First-principles data

We ran DFT-r2SCAN on TiAg2Tl2Te4 [P4_2/mcm] and found that its ΔE_f is -0.46 eV atom⁻¹.

We ran DFT-r2SCAN on YNb3O6 [P-1] and found that its total magnetic moment per atom is 0.00 μB/atom.

We ran DFT-r2SCAN on FrMgSb [P63/mmc] and found that its bulk elastic modulus is 21 GPa.

When the (120) surface of B2AsP [Pna21] is calculated with r²SCAN+rVV10, the surface formation energy is 1.61 J/m2.